Computed values

formula; symmetry; case; theory; remark; result; experiment
Mg2ZnBi2; Ibam; at 300 K; r²SCAN+rVV10; "metallic, and in good metals electrons carry most of the heat; the lattice part leaves out scattering by electrons, so may be too high"; "phonon thermal conductivity 1.1 W/m-K; lattice thermal conductivity κ_pure of isotopically pure material 1.1 W/m-K; lattice thermal conductivity at a grain size of 100 nm 0.78 W/m-K; lattice thermal diffusivity 0.68 mm²/s; C_V per unit volume 1.60 MJ/(m³ K); anharmonic phonon linewidth as a percentage of phonon frequency (weighted by heat capacity) 6.5"; -
CaTiO3; P21/c; at 300 K; DFT (r2SCAN); -; "phonon thermal conductivity 4.3 W/m-K; lattice thermal conductivity κ_pure of isotopically pure material 4.3 W/m-K; lattice thermal conductivity at a grain size of 100 nm 3.3 W/m-K; lattice thermal diffusivity 1.8 mm²/s; C_V per unit volume 2.44 MJ/(m³ K); anharmonic phonon linewidth as a percentage of phonon frequency (weighted by heat capacity) 2.7"; CaTiO3 (Pnma): thermal conductivity = 4.7 W/(m K) (298 K)
ordered Ga0.5Al0.5Sb; R3m, rhombohedral; for T = 300 K; r²SCAN+rVV10; -; "κ_lat (a axis) 41 W/m-K; phonon thermal conductivity along b 41 W/m-K; κ_lat (c axis) 38 W/m-K"; -
TaVO4; I4_1md, tetragonal; for T = 600 K; r²SCAN+U; -; "phonon thermal conductivity 5.3 W/m-K; lattice thermal conductivity κ_pure of isotopically pure material 5.3 W/m-K; lattice thermal conductivity at a grain size of 100 nm 4.0 W/m-K; lattice thermal diffusivity 1.6 mm²/s; C_V per unit volume 3.44 MJ/(m³ K); anharmonic phonon linewidth as a percentage of phonon frequency (weighted by heat capacity) 4.1"; -
LiSr3As2H; Pnma, orthorhombic; for T = 600 K; DFT (r2SCAN); -; "κ_lat (a axis) 1.2 W/m-K; phonon thermal conductivity along b 1.4 W/m-K; κ_lat (c axis) 0.88 W/m-K"; -
KSrNb2O6F; Immm, orthorhombic; for T = 300 K; DFT (r2SCAN); -; "κ_lat (a axis) 3.8 W/m-K; phonon thermal conductivity along b 3.5 W/m-K; κ_lat (c axis) 1.2 W/m-K"; -
AmOBr; P4/nmm, tetragonal; for T = 600 K; r²SCAN+rVV10; -; "κ_lat (a axis) 3.3 W/m-K; phonon thermal conductivity along b 3.3 W/m-K; κ_lat (c axis) 0.42 W/m-K"; -
BiInO3; R-3, rhombohedral; for T = 300 K; DFT (r2SCAN); -; "κ_lat (a axis) 3.4 W/m-K; phonon thermal conductivity along b 3.4 W/m-K; κ_lat (c axis) 2.6 W/m-K"; -
MgZnSnSe4; I-4; at 600 K; r²SCAN+rVV10; -; "κ_lat (a axis) 2.2 W/m-K; phonon thermal conductivity along b 2.2 W/m-K; κ_lat (c axis) 2.5 W/m-K"; -
Nd2MgSnO6; P2_1/c, monoclinic; for T = 300 K; DFT (r2SCAN); -; "phonon thermal conductivity 5.1 W/m-K; lattice thermal conductivity κ_pure of isotopically pure material 5.1 W/m-K; lattice thermal conductivity at a grain size of 100 nm 3.1 W/m-K; lattice thermal diffusivity 2.0 mm²/s; C_V per unit volume 2.60 MJ/(m³ K); anharmonic phonon linewidth as a percentage of phonon frequency (weighted by heat capacity) 2.3"; -
Ba4NiO6; R-3c, rhombohedral; for T = 600 K; r²SCAN+U; -; "phonon thermal conductivity 1.6 W/m-K; lattice thermal conductivity κ_pure of isotopically pure material 1.6 W/m-K; lattice thermal conductivity at a grain size of 100 nm 1.4 W/m-K; lattice thermal diffusivity 0.70 mm²/s; C_V per unit volume 2.36 MJ/(m³ K); anharmonic phonon linewidth as a percentage of phonon frequency (weighted by heat capacity) 5.5"; -
Ba2Mg2P3; C2/m, monoclinic; for T = 300 K; r²SCAN+rVV10; -; "κ_lat (a axis) 2.7 W/m-K; phonon thermal conductivity along b 4.2 W/m-K; κ_lat (c axis) 2.5 W/m-K"; -
ordered Cd0.75Zn0.25Te; I-42m, tetragonal; for T = 300 K; r²SCAN+rVV10; -; "κ_lat (a axis) 4.4 W/m-K; phonon thermal conductivity along b 4.4 W/m-K; κ_lat (c axis) 3.9 W/m-K"; -
Sr5CaTe6; C2/m, monoclinic; for T = 600 K; r²SCAN+rVV10; -; "phonon thermal conductivity 3.2 W/m-K; lattice thermal conductivity κ_pure of isotopically pure material 3.3 W/m-K; lattice thermal conductivity at a grain size of 100 nm 2.5 W/m-K; lattice thermal diffusivity 2.8 mm²/s; C_V per unit volume 1.14 MJ/(m³ K); anharmonic phonon linewidth as a percentage of phonon frequency (weighted by heat capacity) 2.6"; -
Mg2InMoO6; P1; at 300 K; r²SCAN+U; -; "κ_lat (a axis) 6.4 W/m-K; phonon thermal conductivity along b 6.5 W/m-K; κ_lat (c axis) 6.5 W/m-K"; -
Nd4Si3S12; R3c; at 300 K; DFT (r2SCAN); -; "κ_lat (a axis) 0.37 W/m-K; phonon thermal conductivity along b 0.37 W/m-K; κ_lat (c axis) 0.87 W/m-K"; -